Simulation summary

1. LaY3H6 (lanthanum yttrium hydride) (R-3m): r²SCANh computed energy gap 0.00 eV
2. K3AlGe2Ta4O17 (C2/m): DFT-HSE06 computed energy gap 3.94 eV
3. MgGe2Bi2 (Pm): r²SCAN+rVV10 computed energy gap 0.00 eV
4. intermetallic Sc2Ni6Ga5 (Pm-3): DFT-r2SCAN computed energy gap 0.00 eV
5. BaReO3 (barium rhenium oxide) (P63/mmc): DFT-HSE06 computed energy gap 2.27 eV
6. AgSbO3 (Pn-3): DFT-HSE06 computed energy gap 1.95 eV [lab value: AgSbO3 (phase not stated): band gap 2.3 eV]
7. Th2HfNbSb2 (thorium hafnium niobium antimonide) (Immm): DFT-r2SCAN computed energy gap 0.00 eV
8. LaBi2ScO6 (lanthanum bismuth scandium oxide) (P21): r²SCAN+rVV10 computed energy gap 2.72 eV